Ge replacing Ga, plus added H, near the interface of an amorphous Al₂O₃ layer on amorphous InGaZnO₄, 2.2 angstroms inside the InGaZnO₄ (amorphous) from interface 1 by r²SCAN (remark: one site in one model; includes a wider rearrangement of the stack; not checked against measurements) → hydrogen binding energy with respect to interstitial H 4.7 Å into amorphous InGaZnO₄ (positive = bound), Fermi level at the valence-band maximum of amorphous InGaZnO₄ -0.22 eV, binding energy (positive if bound) relative to interstitial H 4.7 Å into the amorphous InGaZnO₄, Fermi level at mid-gap of amorphous InGaZnO₄ -0.22 eV, binding energy (positive if bound) relative to interstitial H 4.7 Å into the amorphous InGaZnO₄, Fermi level at the CBM of amorphous InGaZnO₄ -0.22 eV